Crystal & Symmetry & Case & Theory & Result \\
\hline
InAl2GaAsBi3 & Pm & - & r2SCAN & a-axis length 7.702 Å; cell parameter along the b axis 4.430 Å; unit-cell edge length c 7.728 Å; crystallographic density D$_{x}$ 6.278 g/cm^3; mean nearest-neighbour (NN) spacing 2.639 Å; β (conventional cell) 109.4 deg \\
Ag1 I4 Li2 Na1 & I$\bar{4}$2m, No. 121 & -3% uniaxial strain along [110] & r2SCAN & a-axis length 6.531 Å; unit-cell edge length c 13.49 Å; crystallographic density D$_{x}$ 3.768 g/cm^3; mean nearest-neighbour (NN) spacing 2.821 Å; d$_{min}$(Na–first shell) 3.028 Å; maximum first-shell bond length around sodium 3.028 Å \\
Ga1 In2 N1 Sb2 & P3m1, No. 156 & -1.5% biaxial strain in the (11-20) plane & r2SCAN & a-axis length 4.118 Å; unit-cell edge length c 10.31 Å; crystallographic density D$_{x}$ 6.023 g/cm^3; mean nearest-neighbour (NN) spacing 2.398 Å; d$_{min}$(Sb–first shell) 2.568 Å; maximum first-shell bond length around antimony 2.838 Å \\
Ba1 Bi2 Ca1 I2 O4 & Amm2, No. 38 & +3% biaxial strain in the (001) plane & r2SCAN & a-axis length 5.945 Å; cell parameter along the b axis 6.063 Å; unit-cell edge length c 13.51 Å; crystallographic density D$_{x}$ 6.226 g/cm^3; mean nearest-neighbour (NN) spacing 2.571 Å; d$_{min}$(Bi–first shell) 2.227 Å \\
K2YSbTe4 & P2/m & - & r2SCAN & a-axis length 7.826 Å; cell parameter along the b axis 4.490 Å; unit-cell edge length c 8.562 Å; crystallographic density D$_{x}$ 4.625 g/cm^3; mean nearest-neighbour (NN) spacing 3.208 Å; β (conventional cell) 107.5 deg \\
Al2 Ba1 Hg2 Mg1 & P$\bar{3}$m1, No. 164 & - & r2SCAN & a-axis length 4.625 Å; unit-cell edge length c 8.081 Å; crystallographic density D$_{x}$ 6.842 g/cm^3; mean nearest-neighbour (NN) spacing 2.902 Å \\
Ag2 Y1 Zn2 & I4/mmm, No. 139 & -1.2% biaxial strain in the (110) plane & r2SCAN & a-axis length 4.096 Å; unit-cell edge length c 11.28 Å; crystallographic density D$_{x}$ 7.642 g/cm^3; mean nearest-neighbour (NN) spacing 2.625 Å; d$_{min}$(Ag–first shell) 2.611 Å; maximum first-shell bond length around silver 2.929 Å \\
As1 Cd1 N1 Th1 & R$\bar{3}$m, No. 166 & - & PBEsol & a-axis length 4.149 Å; unit-cell edge length c 32.59 Å; crystallographic density D$_{x}$ 8.888 g/cm^3; mean nearest-neighbour (NN) spacing 2.446 Å \\